Computed values

Calculations on BaO₂SeZr (P4/mmm, no. 123) (at 2.5 GPa) with PET-MAD-S 1.6 (machine-learned potential) yield a V/N of 19.1 A^3/atom. With GW (G0W0@PBEsol), we obtain for LiInO₂ (lithium indium oxide) (P4/nmm, no. 129) (-1.5% isotropic strain within the (001) plane) a computed lowest direct bandgap of 2.593 eV. When AlAs (F-43m) is measured, the formation enthalpy is -28 kcal/mol. Calculations on AlAs (aluminum arsenide) with MS2 yield a heat of formation of -0.60 eV/atom. With PET-OMat-S (machine-learned potential), we obtain for CoS₆Sr₂W (Fm3̄m, no. 225) a C11 of 60.59 GPa, a C12 of 62.31 GPa and a C44 of 21.37 GPa. Calculations on Na₂GeO₃ (sodium germanate) (Cmc2₁, no. 36) (+3% equibiaxial strain in (001), other strain components zero) with PBEsol yield a me* of 0.42 m₀. With optB88-vdW, we obtain for HfPtS₄ (P2/m, no. 10) (-1.2% isotropic strain within the (100) plane) a ΔE vs. the undeformed cell of 2.813 meV/atom and a direction-averaged in-plane stress σip (positive for tension) of -1.813 GPa. Calculations on PbSn₉ (C2, no. 5) (at 4 GPa) with PBEsol yield a ρ_calc of 8.261 g/cm3, a nearest-neighbor distance averaged over all atoms of 2.960 Å, a shortest bond length from Sn to its first coordination sphere of 2.938 Å, a longest Sn–X distance (X = first-shell neighbor) of 3.156 Å and a relative volume variation of -6.197 %. With PBE+D3(BJ), we obtain for ordered W₀.₅Mo₀.₅S₂ (P6̄m2, no. 187) (+1.5% equibiaxial strain in (0001), other strain components zero) a nearest-neighbor distance averaged over all atoms of 2.414 Å, a shortest bond length from S to its first coordination sphere of 2.411 Å and a longest S–X distance (X = first-shell neighbor) of 2.417 Å. Calculations on ordered CoNiGe₀.₅Si₁.₅ (Pm, no. 6) (+2.4% isotropic strain within the (001) plane) with PET-OMat-S (machine-learned potential) yield a V/N of 12.6 A^3/atom. Calculations on ordered Hf₀.₅Ti₀.₅N (C2/m, no. 12) with vdW-DF-cx yield a density of states N(E) averaged over approximately EF ± 0.2 eV of 0.325 states/eV per atom. With LDA, we obtain for AsIn₂N (P3m1, no. 156) (remark: doubtful) a Fermi velocity averaged over the Fermi surface of 3.967 10⁵ m/s. With PBEsol, we obtain for ordered MoSi₀.₅Ge₁.₅ (Pm, no. 6) (+1% isotropic strain within the (001) plane) a V/N of 15.3 A^3/atom. With PET-OMAD-S (machine-learned potential), we obtain for FH₂La (P6/mmm, no. 191) (uniaxial strain ε = +1% along [112̄0]) a ΔE vs. the undeformed cell of 0.345 meV/atom and a tension-positive uniaxial stress of 0.698 GPa. Calculations on Cl₄CuZn (P4̄m2, no. 115) (-0.75% isotropic strain within the (001) plane) with PBE+D3(BJ) yield a strain along the (001) plane normal of 1.059 %. With PBEsol, we obtain for WNi (P4/mmm) (+1.6% biaxial strain in the (001) plane, other dimensions held) a density of states N(E) averaged over approximately EF ± 0.2 eV of 0.898 states/eV per atom, a Fermi velocity averaged over the Fermi surface of 4.124 10⁵ m/s, a ΔE vs. the undeformed cell of 12.88 meV/atom and a direction-averaged in-plane stress σip (positive for tension) of 9.844 GPa. Calculations on a two-dimensional (2D) nanosheet of PbSeSnTe with PBEsol (remark: doubtful) yield a CBM depth below vacuum of 3.72 eV.